1. cubic InP (space group F-43m), complex of the In vacancy and an O-on-P substitution, trigonal C_3v center, charge q = -2: RPBE at r2SCAN's lattice (remark: the cell may be too small) O–In separation averaged over 3 neighbours of the defect's oxygen atom (64-site supercell, single-k-point sampling) 2.207 Å